DFT results

MnFeTi(PO4)3 in R3c by r2SCAN+U => r.m.s. amplitude of thermal vibration of P along the c-axis at T = 298 K 0.073 Å, u_rms of P perpendicular to c at 298 K 0.063 Å, r.m.s. amplitude of thermal vibration of O along the c-axis at T = 298 K 0.097 Å, u_rms of O perpendicular to c at 298 K 0.099 Å
Mg2HgZn2Se5 in I-4m2 by r2SCAN+rVV10 => r.m.s. amplitude of thermal vibration of Mg along the c-axis at T = 298 K 0.120 Å, u_rms of Mg perpendicular to c at 298 K 0.121 Å, r.m.s. amplitude of thermal vibration of Hg along the c-axis at T = 298 K 0.164 Å, u_rms of Hg perpendicular to c at 298 K 0.180 Å, r.m.s. amplitude of thermal vibration of Zn along the c-axis at T = 298 K 0.126 Å, u_rms of Zn perpendicular to c at 298 K 0.125 Å
trigonal BaSiTeO₆ in P312, #149 by DFT-r2SCAN => r.m.s. amplitude of thermal vibration of O along the c-axis at T = 298 K 0.087 Å, u_rms of O perpendicular to c at 298 K 0.079 Å
monoclinic NH₄V(NH₃)O(PO₄) in P2₁, #4 by r2SCAN+U+rVV10 => rms displacement of O along the a axis at 298 K 0.123 Å, root-mean-square displacement of oxygen atoms along b at 298 K 0.113 Å, r.m.s. amplitude of thermal vibration of O along the c-axis at T = 298 K 0.125 Å, rms displacement of N along the a axis at 298 K 0.116 Å, root-mean-square displacement of nitrogen atoms along b at 298 K 0.118 Å, r.m.s. amplitude of thermal vibration of N along the c-axis at T = 298 K 0.126 Å
monoclinic strontium iron aluminum oxide Sr₂FeAl₃O₈ in P2₁, #4 by r2SCAN+U => rms displacement of Sr along the a axis at 298 K 0.095 Å, root-mean-square displacement of strontium atoms along b at 298 K 0.096 Å, r.m.s. amplitude of thermal vibration of Sr along the c-axis at T = 298 K 0.091 Å, rms displacement of Fe along the a axis at 298 K 0.070 Å, root-mean-square displacement of iron atoms along b at 298 K 0.078 Å, r.m.s. amplitude of thermal vibration of Fe along the c-axis at T = 298 K 0.085 Å
rhombohedral manganese tin fluoride MnSnF₆ in R3̄, #148 by r2SCAN+U => r.m.s. amplitude of thermal vibration of Mn along the c-axis at T = 298 K 0.099 Å, u_rms of Mn perpendicular to c at 298 K 0.108 Å, r.m.s. amplitude of thermal vibration of Sn along the c-axis at T = 298 K 0.090 Å, u_rms of Sn perpendicular to c at 298 K 0.099 Å, r.m.s. amplitude of thermal vibration of F along the c-axis at T = 298 K 0.139 Å, u_rms of F perpendicular to c at 298 K 0.136 Å
monoclinic indium aluminum arsenide InAl₂As₃ in Cc, #9 by r2SCAN+rVV10 => rms displacement of As along the a axis at 298 K 0.090 Å, root-mean-square displacement of arsenic atoms along b at 298 K 0.090 Å, r.m.s. amplitude of thermal vibration of As along the c-axis at T = 298 K 0.093 Å
tetragonal Sr₄BiPO in I4mm, #107 by r2SCAN+rVV10 => r.m.s. amplitude of thermal vibration of Sr along the c-axis at T = 298 K 0.117 Å, u_rms of Sr perpendicular to c at 298 K 0.123 Å, r.m.s. amplitude of thermal vibration of Bi along the c-axis at T = 298 K 0.087 Å, u_rms of Bi perpendicular to c at 298 K 0.103 Å, r.m.s. amplitude of thermal vibration of P along the c-axis at T = 298 K 0.094 Å, u_rms of P perpendicular to c at 298 K 0.114 Å
tetragonal strontium indium aluminum telluride SrInAlTe₄ in P4/nbm, #125 by r2SCAN+rVV10 => r.m.s. amplitude of thermal vibration of Te along the c-axis at T = 298 K 0.115 Å, u_rms of Te perpendicular to c at 298 K 0.120 Å
orthorhombic Ca₂VO₄Cl in Pbcm, #57 by DFT-r2SCAN => rms displacement of O along the a axis at 298 K 0.099 Å, root-mean-square displacement of oxygen atoms along b at 298 K 0.095 Å, r.m.s. amplitude of thermal vibration of O along the c-axis at T = 298 K 0.104 Å, rms displacement of Cl along the a axis at 298 K 0.126 Å, root-mean-square displacement of chlorine atoms along b at 298 K 0.140 Å, r.m.s. amplitude of thermal vibration of Cl along the c-axis at T = 298 K 0.106 Å
monoclinic lithium silver ruthenium oxide LiAg₃Ru₂O₆ in C2/m, #12 by DFT-r2SCAN => rms displacement of Li along the a axis at 298 K 0.109 Å, root-mean-square displacement of lithium atoms along b at 298 K 0.108 Å, r.m.s. amplitude of thermal vibration of Li along the c-axis at T = 298 K 0.141 Å, rms displacement of Ag along the a axis at 298 K 0.100 Å, root-mean-square displacement of silver atoms along b at 298 K 0.100 Å, r.m.s. amplitude of thermal vibration of Ag along the c-axis at T = 298 K 0.075 Å
orthorhombic potassium aluminum carbonate hydroxide (KAl(CO₃)(OH)₂) in Cmcm, #63 by DFT-r2SCAN => rms displacement of K along the a axis at 298 K 0.168 Å, root-mean-square displacement of potassium atoms along b at 298 K 0.125 Å, r.m.s. amplitude of thermal vibration of K along the c-axis at T = 298 K 0.128 Å, rms displacement of Al along the a axis at 298 K 0.138 Å, root-mean-square displacement of aluminum atoms along b at 298 K 0.093 Å, r.m.s. amplitude of thermal vibration of Al along the c-axis at T = 298 K 0.079 Å
CrTiSbO6 in P42nm by r2SCAN+U => r.m.s. amplitude of thermal vibration of Cr along the c-axis at T = 298 K 0.049 Å, u_rms of Cr perpendicular to c at 298 K 0.055 Å, r.m.s. amplitude of thermal vibration of Ti along the c-axis at T = 298 K 0.053 Å, u_rms of Ti perpendicular to c at 298 K 0.062 Å, r.m.s. amplitude of thermal vibration of Sb along the c-axis at T = 298 K 0.046 Å, u_rms of Sb perpendicular to c at 298 K 0.052 Å
rhombohedral nickel perchlorate (Ni(ClO₄)₂) in R3̄, #148 by r2SCAN+rVV10 => r.m.s. amplitude of thermal vibration of Ni along the c-axis at T = 298 K 0.109 Å, u_rms of Ni perpendicular to c at 298 K 0.093 Å, r.m.s. amplitude of thermal vibration of Cl along the c-axis at T = 298 K 0.100 Å, u_rms of Cl perpendicular to c at 298 K 0.092 Å, r.m.s. amplitude of thermal vibration of O along the c-axis at T = 298 K 0.130 Å, u_rms of O perpendicular to c at 298 K 0.117 Å
vlodavetsite (Ca₂Al(SO₄)₂ClF₂·4H₂O) by DFT-r2SCAN => r.m.s. amplitude of thermal vibration of F along the c-axis at T = 298 K 0.082 Å, u_rms of F perpendicular to c at 298 K 0.144 Å
orthorhombic lithium palladium oxide Li₂PdO₂ in Immm, #71 by DFT-r2SCAN => rms displacement of O along the a axis at 298 K 0.070 Å, root-mean-square displacement of oxygen atoms along b at 298 K 0.091 Å, r.m.s. amplitude of thermal vibration of O along the c-axis at T = 298 K 0.075 Å